Simulation summary

We ran PET-OMat-S (machine-learned potential) on Ta4GeSn3 (Cm) and found that its lowest optical phonon at the zone centre (negative if imaginary) is 59.49 cm⁻¹.
We ran PET-OMAD-S (machine-learned potential) on CaGe (Cmcm) (on the lattice of CaSn) and found that its lowest optical phonon at the zone centre (negative if imaginary) is 72.85 cm⁻¹.
We ran DFT (PBEsol) on ScCuSe₂ (P3̄m1) and found that its lowest optical phonon at the zone centre (negative if imaginary) is 63.20 cm⁻¹.
We ran r2SCAN meta-GGA on YNi₄Sn (Cmmm) and found that its lowest optical phonon at the zone centre (negative if imaginary) is 92.14 cm⁻¹.
When Nb₃Cr (Immm) is calculated with HSE06 hybrid DFT, the lowest optical phonon at the zone centre (negative if imaginary) is 157.9 cm⁻¹.
When W₃Si₄ (I4/mmm) (shear strain of +2.25% between the [110] and [001] directions) is calculated with PET-OMat-S (machine-learned potential), the lowest optical phonon at the zone centre (negative if imaginary) is 116.0 cm⁻¹.
We ran r2SCAN meta-GGA on Zr6PtSb2 (P-62m) (+3.6% biaxial strain in the (11-20) plane, other dimensions held) and found that its lowest optical phonon at the zone centre (negative if imaginary) is 85.97 cm⁻¹.
We ran MACE-MPA-0 (machine-learned potential) on TaPd₂ (Cmcm) ((001) biaxial strain, ε = +1.6%) (remark: doubtful) and found that its lowest optical phonon at the zone centre (negative if imaginary) is 117.7 cm⁻¹.
When Ga₃Al₃TeSe₂S₃ (P31m) ((0001)-plane biaxial strain: +2%, cell clamped out of plane) is calculated with HSE06+D3(BJ), the lowest optical phonon at the zone centre (negative if imaginary) is 68.59 cm⁻¹.
We ran r2SCAN meta-GGA on NaAgCdSiS₂Se₂ (P1) and found that its lowest optical phonon at the zone centre (negative if imaginary) is 38.45 cm⁻¹, its mean electronic relative permittivity is 5.315 and its long-wavelength refractive index (mean over directions) is 2.305.
When ordered Sr₂.₅Ca₀.₅Ag₂Zn (C2/m) is calculated with DFT (PBEsol), the lowest optical phonon at the zone centre (negative if imaginary) is 31.85 cm⁻¹.
When AlVO₄ (aluminum vanadate) (F4̄3m) is calculated with MACE-MPA-0 (machine-learned potential), the lowest optical phonon at the zone centre (negative if imaginary) is 43.68 cm⁻¹.
When NaBaNb2O6 (P4/mmm) is calculated with HSE06 hybrid DFT, the lowest optical phonon at the zone centre (negative if imaginary) is 54.26 cm⁻¹.
We ran r2SCAN meta-GGA on Na₂YBiSe₄ (P2/m) and found that its lowest optical phonon at the zone centre (negative if imaginary) is 53.35 cm⁻¹.
We ran DFT (PBEsol) on LiAlI4 (I-4) (-0.5% biaxial strain in the (100) plane) and found that its lowest optical phonon at the zone centre (negative if imaginary) is 28.34 cm⁻¹.
When ScPt₂Ga₄ (R3̄m) is calculated with DFT (PBEsol), the lowest optical phonon at the zone centre (negative if imaginary) is 70.96 cm⁻¹, the resistivity from phonons at 300 K (in the basal plane) is 14.92 μΩ cm, the resistivity from phonons at 300 K (along c) is 22.75 μΩ cm, the electron-phonon coupling constant λ is 0.263 and the electrons' mean free path at 300 K is 12.58 nm.
We ran DFT (PBEsol) on RbLiSnCl₆ (P312) ((0001) biaxial strain, ε = -0.8%) and found that its lowest optical phonon at the zone centre (negative if imaginary) is 47.91 cm⁻¹.
We ran MACE-MPA-0+D3(BJ) (machine-learned potential) on YPSe4 (P-1) (at 1 GPa) and found that its lowest optical phonon at the zone centre (negative if imaginary) is 38.65 cm⁻¹.
We ran r2SCAN meta-GGA on Pd₃In (Pm3̄m) (under uniaxial strain of -1.6% in the [110] direction) and found that its lowest optical phonon at the zone centre (negative if imaginary) is 115.8 cm⁻¹.
When GaAl2As2Bi (I-4m2) is calculated with PET-MAD-S 1.6 (machine-learned potential), the lowest optical phonon at the zone centre (negative if imaginary) is 61.43 cm⁻¹.
We ran DFT (PBEsol) on RhPdZnAl (P4mm) (12 GPa) and found that its lowest optical phonon at the zone centre (negative if imaginary) is 143.2 cm⁻¹.
When ZrSn2GeO8 (I-4) is calculated with r2SCAN meta-GGA, the lowest optical phonon at the zone centre (negative if imaginary) is 56.45 cm⁻¹, the mean electronic relative permittivity is 4.646, the long-wavelength refractive index (mean over directions) is 2.156 and the birefringence (extraordinary less ordinary index) is -0.050.
We ran DFT (PBEsol) on In2AlNAs2 (I-4m2) and found that its lowest optical phonon at the zone centre (negative if imaginary) is 59.49 cm⁻¹.
When SnTiGe₂Te₂ (P4mm) (under uniaxial strain of +2.4% in the [001] direction) is calculated with DFT-LDA, the lowest optical phonon at the zone centre (negative if imaginary) is 29.98 cm⁻¹.